r2SCAN + spin-orbit coupling predicts that electron transport in SiSeS in P21/c has a thermopower S with 1e+18 carriers/cm³ at 600 K of -711 μV K⁻¹, a thermopower S with 1e+19 carriers/cm³ at 600 K of -512 μV K⁻¹, a thermopower S with 1e+20 carriers/cm³ at 600 K of -315 μV K⁻¹ and a thermopower S with 1e+21 carriers/cm³ at 600 K of -126 μV K⁻¹.